With r2SCAN, we obtain for Ru substituting for Al at the Σ3 (111)[1-10] symmetric tilt grain boundary in CsCl-type NiAl (one solute atom per 0.57 nm²) (remark: not checked against measurements) an E_seg at the most stable segregation site, relative to a substitutional site in bulk NiAl (negative if bound) of -0.62 eV.